Simulation summary

## trigonal Tm2O2S (thulium oxysulfide) [P-3m1]
HSE results
electronic part of the relative permittivity (εel): 4.55
refraction index: 2.13
optical birefringence: 0.014
sub-bandgap reflectance: 0.131
electronic polarizability volume: 10.0 Å³ per formula unit

## C4H6AgN3O3S [P-1], electrons
HSE06+SOC results
thermoelectric power (TEP) at 600 K with doping of 1e+18 per cubic centimetre: -664 μV K⁻¹
thermoelectric power (TEP) at 600 K with doping of 1e+19 per cubic centimetre: -466 μV K⁻¹
thermoelectric power (TEP) at 600 K with doping of 1e+20 per cubic centimetre: -269 μV K⁻¹
thermoelectric power (TEP) at 600 K with doping of 1e+21 per cubic centimetre: -81 μV K⁻¹

## tetragonal AlAgSiO4 [I-4]
r²SCAN results
powder d_eff: 0.35 pm/V
maximum second-order NLO coefficient d for co-polarized fundamental and SH waves: 0.48 pm/V
nonlinear optical Miller delta δM: 0.057 pm/V

## orthorhombic BeZnSe2 [Pna21], temperature: 300 K
r²SCAN results
a-axis lattice thermal conductivity of a single 100 nm grain: 5.7 W m-1 K-1
intragranular κ_lat along the b axis (grain size 100 nm): 6.1 W m-1 K-1
intragranular κ_lat along the c axis (grain size 100 nm): 6.4 W m-1 K-1

## rhombohedral In2Se3 (indium sesquiselenide) [R-3c], temperature: 300 K
r²SCAN+rVV10 results
phonon frequency below which 50% of the heat is carried: 36 cm^-1
phonon frequency below which 90% of the heat is carried: 106 cm^-1

## tetragonal GaPtO4 [I41md], temperature: 600 K
r²SCAN results
lattice component of thermal conductivity (κl): 10 W m-1 K-1
lattice thermal conductivity without isotope scattering: 10 W m-1 K-1
lattice contribution to the thermal conductivity with 100 nm grains: 7.1 W m-1 K-1
lattice thermal diffusivity: 2.8 mm²/s
isochoric volumetric heat capacity: 3.62 MJ/(m³ K)
anharmonic phonon line width in % of frequency (heat-capacity-weighted average): 1.9

## Mg3HgTe4 [P-43m], holes
HSE06+SOC results
peak thermoelectric power factor per relaxation time at 300 K: 7.4 ×10¹⁰ W/(m K² s)
peak thermoelectric power factor per relaxation time at 600 K: 22 ×10¹⁰ W/(m K² s)
peak thermoelectric power factor per relaxation time at 900 K: 40 ×10¹⁰ W/(m K² s)

## Sc2VO4(AsO4) [I-4m2], at 300 K
r²SCAN results
phonon frequency below which 50% of the heat is carried: 98 cm^-1
phonon frequency below which 90% of the heat is carried: 282 cm^-1